Formula & Symmetry & Case & Functional & Remark & Result \\
\hline
beta-Ga2O3 & C2/m & Hf on Ga's site next to a vacancy of Ga, on the Ga site with 4 O neighbours at a mean 1.84 Å and the Ga site with 4 O neighbours at a mean 1.84 Å, net spin 2 μB at charge +2 and 1 μB at charge +1 & HISS & one charge is never the lowest (negative U); the pair isn't bound at some charges; this method missed its lab check & (+2/+1) charge transition level above the VBM 1.82 eV; (+2/+1) charge transition level below the CBM 3.57 eV \\
V_N carrying 2 extra H atoms near the Al2O3/Al0.25Ga0.75N(0001) heterointerface & - & 1.5 Å into the Al0.25Ga0.75N from its (0001) gallium-face interface with Al2O3 (interface 1) & DFT-HSE06 & one site in one model; the defect moves or rebonds away from this site; includes a wider rearrangement of the stack; an unsure charge correction; its depth differs with its charge; not checked against measurements & binding energy against dissociation into 2 free H atoms (positive = bound), with charge +2 conserved 3.47 eV \\
c-elemental silicon & - & Ba_Si, charge state +1, 1 unpaired electron, off-center Ba, free-carrier scattering neglected, defect concentration 1×10²⁰ cm⁻³ & r2SCAN + T-matrix and Boltzmann transport & this method missed its lab check on dopants that give free carriers; leaves out scattering by the defect's spin or reorientation; rough, as an atom is too loosely held to be harmonic & average inverse relaxation time for phonon-defect scattering at 1 THz 3.1 ns⁻¹; average inverse relaxation time for phonon-defect scattering at 1.5 THz 260 ns⁻¹; average inverse relaxation time for phonon-defect scattering at 2 THz 190 ns⁻¹; average inverse relaxation time for phonon-defect scattering at 3 THz 100 ns⁻¹; average inverse relaxation time for phonon-defect scattering at 4 THz 210 ns⁻¹; average inverse relaxation time for phonon-defect scattering at 6 THz 200 ns⁻¹ \\
amorphous Si3N4 with 4.3 NH2 and 4.3 NH per nm² & - & band of the symmetric C-H stretch of CH3 bonded to N (mixed with the C-H stretch of CH3 bonded to N; the lower in wavenumber of 2 such; 4 modes per cell) at the reacting site after the step N-H* + Hf(NMe2)4 → N-Hf(NMe2)3* + HNMe2, 1.2 nm² cell & DFT-PBEsol & not checked against measurements; one small patch, and a learned potential made the glass; the product may have lower forms; rough, from few k-points & integrated IR absorption intensity per cell, summed over both in-plane polarisations 360 km/mol \\
the reaction cyclo[C(CH3)(O)CHCCHCH]* + O* → cyclo[C(CH3)(O)CHCCCH]* + OH* on Rh(100) & - & - & rev-vdW-DF2 & - & C-H bond length in the transition state (breaking bond) 1.38 Å; H···O distance in the TS geometry (bond making) 1.38 Å; ν‡ (magnitude of the imaginary frequency, fixed slab) 1579 1/cm; net QTAIM charge on the adsorbate in the transition state -1.43 e; change in forward activation energy on including zero-point energy -0.11 eV \\
non-crystalline In-Zn oxide of metal composition In:Zn = 1:1 & - & O atom (neighbours Zn at 1.90 Å (which has 4 O), Zn at 1.97 Å (4 O), Zn at 2.01 Å (4 O), In at 2.07 Å (5 O); 2.3 Å from the defect) at an O vacancy (charge +2; the missing O was bonded to 2 In and 2 Zn; nearest metals In at 2.2 Å, Zn at 2.3 Å, Zn at 2.5 Å, In at 2.7 Å and Zn at 2.9 Å) & LAK ΔSCF on r2SCAN geometries & not checked against measurements; a learned potential made the glass; includes a lasting rearrangement of the glass; without the cell's charged background, about 0.2 eV higher per unit of positive charge & O 1s BE shift vs. mean O BE of the defect-free film 0.41 eV \\
Ag impurity at the coincidence interface of (110)-oriented Mo and (0001)-oriented Ti & - & 15:14 surface-cell matching with a 0.4° twist, titanium strained in plane by 1.4% and -0.6%, one interstitial solute per 1.05 nm² at its most stable site & DFT-r2SCAN & not checked against measurements; an idealized interface, with no sites tried inside the Ti; the partner has distorted; an atom of the other material was displaced & E_seg relative to a substitutional site in bulk Mo (negative if bound) -1.89 eV \\
wurtzite zinc(II) oxide & No. 186 & technetium at the zinc position, charge +3, spin 1, about C3v symmetry, nucleus: O with 4 Zn at 1.90 to 2.00 Å, 4.36 Å from the atom with the most spin, mean of 6 alike & r2SCAN on HSE06 geometries & - & ¹⁷O nuclear quadrupole coupling e²Qq/h -0.80 MHz; Voronoi spin population of the atom 0.004 electrons \\
clean 2×1-reconstructed Si0.5Ge0.5(001) surface & - & band of the Si-C stretch of CH3 bonded to Si (mixed with the wag of SiH2 bonded to C and Si; one mode per cell) at the reacting site after the step SiH3CH3(g) → SiH2CH3* + H* (at the two atoms of one dimer (bare Si and bare Si)), 2.5 nm² supercell & DFT-PBEsol & the product may have lower forms & harmonic vibrational frequency 694 1/cm \\
HfSiO4 & I41/amd & Al on Si's site next to N on O's site, charge +1, spin 1/2, about C1 symmetry, nucleus: O with 1 Si at 1.60 Å and 2 Hf at 2.13 to 2.33 Å, 2.49 Å from the atom with the most spin & DFT-HSE06 & this charge is never the stable one & principal component of A(¹⁷O) with the smallest absolute value -0.05 MHz; intermediate-magnitude principal value of the ¹⁷O hyperfine tensor -0.34 MHz; ¹⁷O A-tensor eigenvalue of largest magnitude -26.5 MHz; core spin-polarisation contribution to A_iso(¹⁷O) 7.14 MHz \\
bilayer of α-In2Se3-type In2S3 (fourfold side down) on α-In2Se3-type In2S3 (fourfold side up) in AcBbA AbBcA stacking & - & ε_biaxial = -2%, registry given bottom first, anions in caps & rev-vdW-DF2 & not checked against measurements; a layer's own planes slip at some shifts, so it may keep its form only by symmetry & relative stacking energy ΔE (reference: AcBbA BcCaB) 79.21 meV per unit cell; distance from the top atomic plane of the lower layer to the bottom atomic plane of the upper layer 3.689 Å \\
amorphous phase of InGaZnO4 (3 K/ps quench) & - & In atom (bonded to 5 O; 3.95 Å from the defect) at an O vacancy holding one H (charge -1; as H on metal; the missing O was bonded to 1 In, 1 Ga and 2 Zn; nearest metals Zn at 1.3 Å, Ga at 1.9 Å, Zn at 1.9 Å, In at 2.6 Å and Ga at 3.2 Å) & DFT-r2SCAN & such values missed their lab check, which had only other elements; a learned potential made the glass; it may ionize in a larger cell; metals trap two of the electrons, and in HSE06 such forms are almost never as stable as charge +1; the sign means little, as η is near 1 & quadrupole coupling constant C_Q of ¹¹⁵In 90 MHz; quadrupole asymmetry parameter η 0.99 \\
a single Na adatom on θ-TaN(0001), with a full layer of NH in the places of the next N & - & - & transition-state theory on r2SCAN+rVV10 with rev-vdW-DF2's prefactor & this method missed its lab check on barriers; the program warned about an electronic state; the slab's magnetism may be an artefact; an idealized termination & hopping rate per path in the easiest direction at 25 °C 1.5e+07 s⁻¹; hopping rate per path in the easiest direction at 100 °C 1.9e+08 s⁻¹; hopping rate per path in the easiest direction at 250 °C 3.6e+09 s⁻¹; hopping rate per path in the easiest direction at 400 °C 1.9e+10 s⁻¹ \\
Ga3AlP4 & P-43m & interstitial W, an ordered alloy & G0W0 from r2SCAN + r2SCAN relaxation energies & a lower state may be missing; spin-orbit coupling matters here, and is left out; less sure for a partly filled d or f shell; not converged with the cell's size; not checked against measurements & (+1/0) charge transition level above the VBM 1.21 eV \\
TaI5 adsorbate on the Al termination of Al3Ta(110) with an existing C2H5 adlayer (5.0 C2H5 nm⁻²) & - & 1.4 nm² surface supercell & RPBE//rev-vdW-DF2 & the same calculation in rev-vdW-DF2 missed its lab check on clean surfaces & surface binding energy of the adsorbate, E_b (negative if bound) 0.46 eV \\
Mo–Br bond cleavage in adsorbed MoBr on Mo(111), leaving Mo* and Br* & - & - & rev-vdW-DF2 & this method missed its lab check; only an estimate, as no saddle converged & reaction barrier measured from the adsorbed reactant 0.29 eV \\